First-principles data

monoclinic barium copper manganese fluoride (Ba2CuMn2F14) (C2/c) was studied in r2SCAN+U, where its quadrupole coupling size (Cu) equals 87.3 MHz, its highest NQR line (Cu) equals 47.2 MHz, its field gradient Vzz (Mn) equals 3.08 ×10²¹ V/m², its field gradient's asymmetry (Mn) equals 0.30, its quadrupole coupling size (Mn) equals 24.6 MHz and its highest NQR line (Mn) equals 7.24 MHz.

Within r2SCAN meta-GGA, tetragonal intermetallic MgPd4Ag3 (I4/mmm) is found to have a quadrupole coupling size (Pd) of 51.6 MHz and a highest NQR line (Pd) of 14.6 MHz.

La2MgPt3Ga4 (P-4m2) was studied in r2SCAN meta-GGA, where its quadrupole coupling size (Mg) equals 0.678 MHz and its highest NQR line (Mg) equals 0.203 MHz.

Within r2SCAN meta-GGA, hexagonal magnesium iridium gallium germanide (Mg3IrGa3Ge2) (P-62m) is found to have a quadrupole coupling size (Ga) of 23.2 MHz, a highest NQR line (Ga) of 12.8 MHz, a field gradient Vzz (Ge) of -2.46 ×10²¹ V/m², a field gradient's asymmetry (Ge) of 0.00, a quadrupole coupling size (Ge) of 11.6 MHz and a highest NQR line (Ge) of 1.94 MHz.

langasite-type Ga5HfLa3O14 was studied in r2SCAN meta-GGA, where its quadrupole coupling size (Hf) equals 1159 MHz and its highest NQR line (Hf) equals 248 MHz.

tetragonal palladium copper arsenide (Pd7CuAs2) (I4/mmm) was studied in r2SCAN meta-GGA, where its quadrupole coupling size (As) equals 11.4 MHz and its highest NQR line (As) equals 5.71 MHz.

Within r2SCAN+rVV10, tetragonal Ba7InO2Sb2 (I4/mmm) is found to have a quadrupole coupling size (Sb) of 78.8 MHz, a highest NQR line (Sb) of 23.5 MHz, a field gradient Vzz (O) of 3.52 ×10²¹ V/m², a field gradient's asymmetry (O) of 0.01, a quadrupole coupling size (O) of 2.18 MHz and a highest NQR line (O) of 0.655 MHz.

Within r2SCAN meta-GGA, tetragonal intermetallic ScPtCu2 (I4/mmm) is found to have a quadrupole coupling size (Cu) of 7.11 MHz and a highest NQR line (Cu) of 3.56 MHz.

monoclinic C7H7MnN7O (Cc) was studied in r2SCAN+rVV10, where its quadrupole coupling size (O) equals 9.96 MHz and its highest NQR line (O) equals 2.98 MHz.

Within r2SCAN meta-GGA, SrCuOSe (P63mc) is found to have a quadrupole coupling size (Cu) of 9.44 MHz, a highest NQR line (Cu) of 4.72 MHz, a field gradient Vzz (O) of 7.26 ×10²¹ V/m², a field gradient's asymmetry (O) of 0.00, a quadrupole coupling size (O) of 4.50 MHz and a highest NQR line (O) of 1.35 MHz.

Within r2SCAN+rVV10, rhombohedral cesium thallium scandium iodide (CsTl2ScI6) (R3) is found to have a quadrupole coupling size (Sc) of 1.28 MHz and a highest NQR line (Sc) of 0.274 MHz.

LiCaPaS4 (Imma) was studied in r2SCAN+rVV10, where its quadrupole coupling size (Ca) equals 1.21 MHz, its highest NQR line (Ca) equals 0.258 MHz, its field gradient Vzz (Pa) equals 22.2 ×10²¹ V/m² and its field gradient's asymmetry (Pa) equals 0.54.